First-principles data

When Bi2AuPd6 (space group No. 12) is calculated with r²SCAN, the lightness in the CIE L*a*b* color space is 79, the CIELAB red-green coordinate a* is 2, the yellowness (b*) is 2 and the C* is 3.
We ran r²SCAN on InPd6NaO8 (space group No. 200) and found that its lightness in the CIE L*a*b* color space is 67, its CIELAB red-green coordinate a* is 2, its yellowness (b*) is 1 and its C* is 2.
We ran r²SCAN on PtPdLa (space group No. 63) and found that its lightness in the CIE L*a*b* color space is 74, its CIELAB red-green coordinate a* is 2, its yellowness (b*) is -2 and its C* is 3.
When Ru4TaY3 (space group No. 123) is calculated with r²SCAN, the lightness in the CIE L*a*b* color space is 74, the CIELAB red-green coordinate a* is 1, the yellowness (b*) is 2 and the C* is 3.
We ran r²SCAN on YbPt3Ga2 (space group P6/mmm) and found that its lightness in the CIE L*a*b* color space is 83, its CIELAB red-green coordinate a* is 1, its yellowness (b*) is -2 and its C* is 3.
When Ga5Zn2Ag2 (space group No. 2) is calculated with r²SCAN, the lightness in the CIE L*a*b* color space is 90, the CIELAB red-green coordinate a* is 0.00, the yellowness (b*) is -1 and the C* is 1.
When Ag5TeO5 (space group No. 12) is calculated with r²SCAN, the lightness in the CIE L*a*b* color space is 49, the CIELAB red-green coordinate a* is 2, the yellowness (b*) is 1 and the C* is 3.
When Ni4Ca3As4 (space group No. 71) is calculated with r²SCAN, the lightness in the CIE L*a*b* color space is 72, the CIELAB red-green coordinate a* is 3, the yellowness (b*) is 4 and the C* is 5.
When Ga12IrCa4 (space group No. 229) is calculated with r²SCAN, the lightness in the CIE L*a*b* color space is 83, the CIELAB red-green coordinate a* is 1, the yellowness (b*) is 0.00 and the C* is 1.
When LaAl2 (space group P6/mmm) is calculated with r²SCAN, the lightness in the CIE L*a*b* color space is 74, the CIELAB red-green coordinate a* is 0.00, the yellowness (b*) is -4 and the C* is 4.
We ran r²SCAN on Ir7Y3B2 (space group No. 166) and found that its lightness in the CIE L*a*b* color space is 82, its CIELAB red-green coordinate a* is -1, its yellowness (b*) is 4 and its C* is 4.
When ordered Mg0.75Zn0.25Ga (space group No. 12) is calculated with r²SCAN, the lightness in the CIE L*a*b* color space is 90, the CIELAB red-green coordinate a* is -1, the yellowness (b*) is -2 and the C* is 2.
We ran r²SCAN on Ir2NbZrCa (space group No. 119) and found that its lightness in the CIE L*a*b* color space is 69, its CIELAB red-green coordinate a* is 2, its yellowness (b*) is -2 and its C* is 3.
When SnIr2La4 (space group No. 63) is calculated with r²SCAN, the lightness in the CIE L*a*b* color space is 75, the CIELAB red-green coordinate a* is -3, the yellowness (b*) is 1 and the C* is 3.
We ran r²SCAN on Mn2GdGe2 (space group No. 139) and found that its lightness in the CIE L*a*b* color space is 73, its CIELAB red-green coordinate a* is -1, its yellowness (b*) is 1 and its C* is 1.
We ran r²SCAN on Pd4CuSb (space group Cmmm) and found that its lightness in the CIE L*a*b* color space is 80, its CIELAB red-green coordinate a* is 1, its yellowness (b*) is 9 and its C* is 9.
We ran r²SCAN on RuNi2Sc3 (space group No. 123) and found that its lightness in the CIE L*a*b* color space is 69, its CIELAB red-green coordinate a* is 7, its yellowness (b*) is -1 and its C* is 7.
We ran r2SCAN+rVV10 on MnBiSe2 (space group No. 166) and found that its lightness in the CIE L*a*b* color space is 73, its CIELAB red-green coordinate a* is 0.00, its yellowness (b*) is -1 and its C* is 1.
When SnRu5Zr2Si2 (space group No. 127) is calculated with r²SCAN, the lightness in the CIE L*a*b* color space is 76, the CIELAB red-green coordinate a* is 1, the yellowness (b*) is -2 and the C* is 2.
We ran r²SCAN on Ag2CoRb3H9 (space group No. 166) and found that its lightness in the CIE L*a*b* color space is 42, its CIELAB red-green coordinate a* is 7, its yellowness (b*) is -11 and its C* is 13.
When Sc6SnP2Se3 (space group C2/m) is calculated with r²SCAN, the lightness in the CIE L*a*b* color space is 66, the CIELAB red-green coordinate a* is 1, the yellowness (b*) is 5 and the C* is 5.
We ran r²SCAN on NiMg2Sc (space group No. 139) and found that its lightness in the CIE L*a*b* color space is 77, its CIELAB red-green coordinate a* is 0.00, its yellowness (b*) is 1 and its C* is 1.
When CuPd2Sc (space group No. 225) is calculated with r²SCAN, the lightness in the CIE L*a*b* color space is 73, the CIELAB red-green coordinate a* is -3, the yellowness (b*) is 0.00 and the C* is 3.
We ran r²SCAN on InAg4Sr2Ge3 (space group No. 115) and found that its lightness in the CIE L*a*b* color space is 78, its CIELAB red-green coordinate a* is 8, its yellowness (b*) is 21 and its C* is 23.